DFT results

DD-PBE0 on HSE06 geometries run on monoclinic HfO2 [P2_1/c, no. 14], La_Hf-V_O complex, charge +2, spin 1/2, on the O site with 3 Hf at a mean 2.08 Å, about C1 symmetry, nucleus: Hf with 7 O at 2.06 to 2.18 Å, 4.34 Å from the atom with the most spin finished: Voronoi spin population of the atom = 0.001 electrons
DFT (LDA) run on polar o-HfO2 with 6.25% of the cations replaced by Mn and 3.12% of the O sites left vacant as compensation, 0 GPa, Hf30Mn2O62 quasirandom supercell, single configuration finished: mean static dielectric constant at fixed strain = 21.0, static dielectric constant along the long a axis at fixed strain = 18.8, ε_22(0), electronic plus ionic, at fixed strain = 22.2, κ along the polar axis c (static, fixed strain) = 22.1
PBEsol on HSE06 geometries run on Si, point defect Pt_Si, charge -1, spin 1/2, about C1 symmetry, nucleus: Pt with 4 Si at 2.31 to 2.34 Å, part of the defect and with the most spin (remark: transition-metal guests' couplings missed their lab check; not the lowest state that a search found; the ground state is unsure; the orbital term is left out, and may be large) finished: axial component (A_∥ − A_iso)/2 of the ¹⁹⁵Pt hyperfine tensor = 167 MHz
scalar-relativistic LDA run on single gas-phase pair of neutral Pd and Xe atoms, lowest unrestricted SCF solution located (remark: unlike r2SCAN's) finished: number of excess majority-spin electrons at a distance of 0.5 Å = 0.00, number of excess majority-spin electrons at a distance of 0.7 Å = 2
PBEsol ΔSCF on r2SCAN+rVV10 geometries run on bare Pnma-NiSi(010) (shortest cell edge along b), C atom (bonded to H, N and C, and to Si of the surface) of intact adsorbed pyridine, surface coverage 0.89 nm⁻² (remark: not checked against measurements; the thin slab distorts; the surface is metastable, as it has a lower form) finished: core-level C 1s binding-energy shift (relative to C bonded to H, N and C in gaseous pyridine, after adding the adsorbate-free surface's work function) = -1.34 eV
DFT-r2SCAN run on InGaZnO4 [P2/m], Al on Zn's site next to Mg on Zn's site, Ga and Zn ordered in rows, charge +1 finished: q_Bader(O) for one atom 3.3 Å from the defect center = -1.45 e, net Bader charge of one oxygen atom located 3.5 Å from the center of the defect, for the lower-valued of 2 kinds of site there = -1.37 e, O QTAIM charge (single atom, 3.5 Å from the defect centre, higher-valued of 2 site types there) = -1.30 e, 2-atom average of the Zn net atomic charge (Bader) at 3.6 Å from the defect center = 1.33 e, 3-atom average of the Ga net atomic charge (Bader) at 4.3 Å from the defect center = 1.93 e, q_Bader(O) for one atom 4.8 Å from the defect center = -1.30 e
DFT-HSE06 run on monoclinic (P21/c) ZrO2 with Lu on 6.25% of the cation sites and compensating vacancies on 1.56% of the O sites, stress-free, one quasi-random Zr30Lu2O63 cell finished: mean static dielectric constant at fixed strain = 19.0, lowest eigenvalue of the clamped static dielectric tensor = 16.2, intermediate principal value of the clamped static dielectric tensor = 19.7, ε_max^S (static, largest principal value) = 21.1
r2SCAN-D4//PBE0-D3(BJ) run on gas-phase reaction YCp3(PMe3) → YCp3 + PMe3 (remark: not checked against measurements) finished: BDE at 298 K = 87.9 kJ/mol